monoclinic HfO2, O interstitial complexed with Zr on the Hf site (O_i–Zr_Hf), charge +1, spin 1/2, about C1 symmetry, nucleus: Hf with 7 O at 2.05 to 2.26 Å, 3.22 Å from the atom with the most spin / HSE06 (remark: this charge is never the stable one) / net unpaired spin inside the atomic Voronoi polyhedron -0.002 electrons / atomic d spin population ρd (PAW sphere) -0.002 electrons